DFT results

Task: estimate the r2SCAN meta-GGA result for BN (F-43m) (+2.25% shear strain between [110] and [001]).
Answer: E_strain 4.341 meV atom⁻¹ and shear stress 10.51 GPa

Q: What does PET-MAD-S 1.6 (machine-learned potential) give for Bi2O2Se (I4/mmm) (+4.5% shear strain between [001] and [110])?
A: The E_strain is 1.701 meV atom⁻¹ and the shear stress is 0.697 GPa.